Simulation summary

Q: What does rev-vdW-DF2 give for an ordered monolayer of the carboxylic acid C13H10O2 (R-COOH → RCOO* + H*, R = biphenyl-4-yl, H* on a surface anion) on bare SnO<sub>2</sub>(110) in the rutile structure (molecules packed at 4.66 per nm², 2 to a cell) (remark: this kind of calculation missed its lab check; sensitive to the slab's thickness; such tilts were far too large; not every molecule is bonded to the surface; protons moved, so the layer isn't quite the equation's product)?
A: The mean tilt of the tails from the surface normal is 1 degrees.